According to PBEsol, perovskite SrZrO3 with 1 Mg for Zr and 1 W for Zr in 8 formula units (lowest arrangement found, stress-free, space group P-1, pseudocubic axes a ≤ b ≤ c, single domain at 0 K and fixed strain) (remark: not checked against measurements) has a b-axis relative permittivity between −1 and +1 MV/cm of 48.6, an electric-field-induced polarisation in the b direction under 1 MV/cm of 4.21 μC/cm2 and a volumetric capacitive energy density at 1 MV cm⁻¹ along b of 2.02 J/cm³.

At the LDA level, NaCl-type MgO with 8 Be substituted for Mg per 16 formula units (single quasirandom supercell, lattice fixed at its zero-stress parameters, P1 symmetry, a ≤ b ≤ c in pseudocubic notation, single-domain state at 0 K) (remark: not checked against measurements; the rock-salt cell is probably only metastable; the rock-salt cell is far from its ideal form; r2SCAN+rVV10 misses the rise in permittivity seen in real (Be,Mg)O films) shows a large-signal permittivity along a over ±1 MV/cm of 9.47, a field-induced polarization along a at 1 MV/cm (stiffer sense) of 0.75 μC/cm2, an energy storage density at 1 MV/cm along the a axis, in the stiffer sense of 0.37 J/cm³, a ΔP_a at E = 1 MV/cm (softer polarity) of 0.75 μC/cm2 and an ESD at 1 MV/cm along a (softer bias polarity) of 0.38 J/cm³.